harmonic transition-state theory on RPBE//rev-vdW-DF2 gives NH* + O* → OH* + N* on Al3Ta (110), Al-terminated surface a log10 of the forward rate coefficient in s⁻¹ per surface site at 200 °C, for unit coverages of the reactants of 2.2, a log10 of the forward rate coefficient in s⁻¹ per surface site at 300 °C, for unit coverages of the reactants of 4.0, a log10 of the forward rate coefficient in s⁻¹ per surface site at 400 °C, for unit coverages of the reactants of 5.4 and a lg(k_rev/s⁻¹) at 300 °C, site-normalised, unit coverages of 11.0.
r2SCAN+rVV10 gives B_Se in free-standing monolayer 2H-WSe2 (remark: such values missed their lab check) a (+/0) donor level above the valence band of -0.20 eV, a donor ionization energy (+/0) of 1.90 eV, a Fermi-level position of the +1/0 charge-state transition, with the vacuum level as zero of -5.54 eV, an acceptor ionization energy (0/−) of 0.62 eV, a (0/−) acceptor level below the conduction band of 1.08 eV and a Fermi-level position of the 0/-1 charge-state transition, with the vacuum level as zero of -4.72 eV.
r2SCAN+rVV10 on rev-vdW-DF2 geometries predicts that an ordered monolayer of the phosphonic acid C11H25O4P (R-PO(OH)2 → RPO3H* + ½ H2, R = 11-hydroxyundecyl) on bare (0001)-oriented cobalt surface (remark: not checked against measurements; a small difference, which magnifies errors) has a differential reaction energy per molecule from 3.17 to 3.81 molecules/nm² (negative = favorable) of -3.3 eV and a differential reaction energy per molecule from 3.81 to 4.76 molecules/nm² (negative = favorable) of -2.7 eV.
r2SCAN predicts that the substitutional-interstitial Ta-C pair (Ta on the Cu site) in Cu (Fm-3m, cubic) (108-site supercell, 4.10 Å apart, sharing 1 host neighbour, C beside 6 Cu) has a minimum C-Cu distance of 1.88 Å.
HSE06 ΔSCF on r2SCAN geometries predicts that In on Zn's site next to a vacancy of O in wurtzite ZnO (P63mc) (charge +1, atom: Zn with 3 O at 1.94 to 1.96 Å, 2.0 Å from the defect) (remark: such values missed their lab check, which had only other elements) has a change in zinc 2p binding energy from its perfect-crystal value of 0.92 eV.
vdW-DF2 gives MoO2Cl2 adsorbate on the clean (111) surface of rhodium (coverage 1.01 per nm², reacted: split into MoO2Cl (on Rh) and Cl (on Rh), 1 Mo-Cl bond opened) (remark: the same calculation in r2SCAN+rVV10 missed its lab check; other products may be lower) a reactive adsorption energy from the gas (negative if exothermic) of -1.78 eV.
r2SCAN+rVV10 gives a gain peak (mostly the O-H stretch of hydrogen-bonded OH bonded to two Al; the 3rd highest in wavenumber of 3 such) in the infrared difference spectrum (after less before, reacting groups only, field normal to the surface, 20 cm-1 line width) of the step O-H* + MoF6 → O-MoF5* + HF on hydroxylated α-Al2O3(0001) surface with 15.3 bridging OH groups per nm² (1.4 nm² cell) (remark: such values missed their lab check in r2SCAN+rVV10; the product may have lower forms) a wave number (harmonic) of 3672 1/cm.
DD-PBE0 predicts that hydrogen-occupied oxygen vacancy (one H) in a-In-Ga-Zn-O, metal atomic ratio In:Ga:Zn = 10:1:1 (mean over sites) (remark: a learned potential made the glass; not checked against measurements; in r2SCAN it would probably ionise first at some sites) has a lowest saddle-point energy relative to the metal-bound H state for a single hop to a hydroxyl, q = +1 of 1.13 eV and a lowest Em for one H jump from metal to metal, charge +1 of 1.64 eV.
r2SCAN gives polar orthorhombic (Pca21) Hf0.5Zr0.5O2 with Ti on 6.25% of the cation sites (stress-free, one quasi-random Hf15Zr15Ti2O64 cell) (remark: not checked against measurements) a K_VRH of 178 GPa and an isotropic aggregate shear modulus, (GV + GR)/2 of 104 GPa.
a mean-field microkinetic model on rev-vdW-DF2 (worse than guessing on published processes) predicts that Ir-on-Ir(111) thermal ALD (pulse order: Ir(Me-amd)(CO)2, NH3, H2) (doses: 10 Pa for 2 s then 100 Pa for 10 s then 100 Pa for 10 s, with 5 s purges, Me-amd: N,N'-dimethylacetamidinate) (remark: this model missed its lab check; the model has no sink for the precursor's carbon, so any that stays limits growth; no sign that the precursor is stable; rests on which adsorbates are assumed to crowd each other; the precursor may go on decomposing, so the real window may end far lower; the film may be impure; by-products leave only because the model's crowding weakens their binding; near this end, growth that counts as self-limited may still rise with the dose) has a top of the ALD temperature window over a 50 to 400 °C sweep of 300 °C.
transition-state theory on rev-vdW-DF2//r2SCAN+rVV10 predicts that the reaction RuCp2 → C10H9Ru* + H* (by C-H scission, on the surface's metal atoms; RuCp2 = bis(cyclopentadienyl)ruthenium) at a full inhibitor layer of trimethoxy(propyl)silane (bound by Si(nPr)(OMe)3 → SiC5H13O2* + CH3O*; 1.7 per nm²) on bare TiN(100) slab (1.78 nm² cell, gas at 10 Pa) (remark: not checked against measurements; assumes that the H is carried off; no saddle was found; the products lie above the transition state; with estimated vibrations) has a log10(r_net / s⁻¹) per site at 150 °C, competing reactions neglected of -21.2, a log10(r_net / s⁻¹) per site at 250 °C, competing reactions neglected of -16.9 and a log10(r_net / s⁻¹) per site at 350 °C, competing reactions neglected of -14.0.
LAK on r2SCAN geometries gives an O atom (bonded to 1 In and 2 Ga at 1.86 to 2.19 Å) (the higher in coupling of 2 such) in a-In–Ga–Zn–O with cation ratio In:Ga:Zn = 2:1:1 (defect-free, quenched sample 6) (remark: such values missed their lab check; a learned potential made the glass) a ¹⁷O quadrupole coupling C_Q (eQV_zz/h) of 5.33 MHz.
PBE0-D3(BJ)//ωB97X-D3(BJ) predicts that the gas-phase dissociation Mo(OH)4 → Mo(OH)3 + OH (remark: not checked against measurements) has a bond dissociation energy at 0 K of 3.51 eV.
ωB97M-V/SMD//B3LYP-D4 with no outer waters predicts that the aqueous conversion of [Cu(CH4N2O)(H2O)2]⁺ (distorted T-shaped, singlet, ligand bound by 1 carbonyl O) to [Cu(CH4N2O)(H2O)]⁺ (linear, singlet, ligand bound by 1 carbonyl O) (balanced by liquid water; ligand, in any protonation state: urea) (remark: not checked against measurements) has a standard Gibbs free energy change at 25 °C of -4.2 kJ mol⁻¹.
HSE06 ΔSCF on r2SCAN geometries predicts that an In atom (with a share of the trapped electrons; neighbours O at 2.15, 2.22 and 2.33 Å; nearest metal Zn at 3.01 Å; 2.03 Å from the defect) at an O vacancy holding one H (charge -1; as H on metal; the missing O was bonded to 2 In and 1 Ga; nearest metals Zn at 1.7 Å, In at 2.0 Å, In at 2.5 Å, Zn at 3.0 Å and Ga at 3.5 Å) in amorphous InGaZnO4 quenched at 270 K/ps (remark: not checked against measurements; a learned potential made the glass; it may ionize in a larger cell; metals trap two of the electrons, and in HSE06 such forms are almost never as stable as charge +1; without the cell's charged background, about 0.2 eV higher per unit of positive charge) has a ΔBE(In 3d) relative to the In mean in the defect-free film of -1.20 eV.
PBE0-D3(BJ) predicts that the gas-phase reaction AlF3(PH3) → AlF3 + PH3 has a length of the Al-P bond to the dissociating ligand before dissociation of 2.490 Å, a Σ(Wiberg-Mayer bond orders) to the leaving ligand of 0.50, a relaxed bond force constant k_relaxed for the bond that dissociates of 77 N/m, a q_Bader(leaving ligand) in the reactant of 0.08 e and an electronic dissociation energy to unrelaxed fragments of 125 kJ mol⁻¹.